DFT results

crystal & theory & remark & energy of the surface-bond-breaking configuration relative to the lowest-energy intact configuration [eV] \\
\hline
Ir_4 on O-terminated TiN(111), O filling every site of the next N layer & r²SCAN+rVV10 & an idealized termination; this method missed its lab check; reactions weren't searched for, so a lower one may exist & -0.03 \\
Ta_4 adsorbed on pristine β-Mo$_2$N(001) & PBEsol & the same calculation in r2SCAN+rVV10 missed its lab check; reactions weren't searched for, so a lower one may exist & -0.87 \\
a 4-atom Co cluster on bare Si(100), with buckled dimers (p(2×2)) & r²SCAN+rVV10 & this method missed its lab check; reactions weren't searched for, so a lower one may exist & -0.75 \\
Ni 6-atom cluster on α-cristobalite SiO$_2$(101) with 4.9 F per square nanometre & r²SCAN+rVV10 & this method missed its lab check; reactions weren't searched for, so a lower one may exist & -0.50 \\
cluster of 2 cobalt atoms on an octahedrally coordinated (1T) PtSe$_2$ monolayer & r²SCAN+rVV10 & this method missed its lab check; reactions weren't searched for, so a lower one may exist & -1.84 \\
Ir2 adsorbed on clean wurtzite ZnO(10$\bar{1}$0) & r²SCAN+rVV10 & this method missed its lab check; reactions weren't searched for, so a lower one may exist & -1.19 \\
Rh_5 on Ru(0001)-(2×2)-O (0.25 ML, hcp sites) & r²SCAN+rVV10 & the slab's magnetism may be an artefact; this method missed its lab check; reactions weren't searched for, so a lower one may exist & -1.00 \\
a 6-atom Cu cluster on 4H-SiC(0001), with one H on each top Si atom & r²SCAN+rVV10 & this method missed its lab check; reactions weren't searched for, so a lower one may exist & -1.52 \\
supported Ti_5 cluster on bare c-TaN(100) with a distorted substrate & PBEsol & a soft, vacancy-free slab, unlike the real crystal; the same calculation in r2SCAN+rVV10 missed its lab check; reactions weren't searched for, so a lower one may exist & -1.26 \\
adsorbed Co cluster of size n = 3 on Al(111) & r²SCAN+rVV10 & this method missed its lab check; reactions weren't searched for, so a lower one may exist & -1.26 \\
cluster of 2 Co atoms on the bare monoclinic HfO$_2$($\bar{1}$11) surface & r²SCAN+rVV10 & this method missed its lab check; reactions weren't searched for, so a lower one may exist & 0.07 \\
2-atom Mo cluster on bare Si0.5Ge0.5(100), with buckled dimers (p(2×2)) & r²SCAN+rVV10 & this method missed its lab check; reactions weren't searched for, so a lower one may exist & -0.73 \\
Mo2 cluster adsorbed on monolayer MoTe$_2$ & r²SCAN+rVV10 & this method missed its lab check; reactions weren't searched for, so a lower one may exist & -5.27 \\
W4 cluster adsorbed on monolayer WS$_2$ & r²SCAN+rVV10 & this method missed its lab check; reactions weren't searched for, so a lower one may exist & -2.76 \\
a 2-atom W cluster on monolayer MoS2 & r²SCAN+rVV10 & this method missed its lab check; reactions weren't searched for, so a lower one may exist & -3.81 \\
Ta5 cluster adsorbed on monolayer WSe$_2$ & r²SCAN+rVV10 & this method missed its lab check; reactions weren't searched for, so a lower one may exist & -2.10 \\